Simulation summary

Within r2SCAN+rVV10, a single Cu adatom on Cu(111) at −1.5% biaxial strain is found to have a nearest Cu neighbor distance in the transition-state geometry of the most favorable hop of 2.29 Å, a height above the topmost atom of the clean surface at the saddle point of the lowest-barrier hop of 1.82 Å, a net Bader charge at the saddle point of the lowest-energy hopping path of 0.06 e and an abs(μ_spin) on the adatom (Hirshfeld, easiest-hop saddle) of 0.00 μB.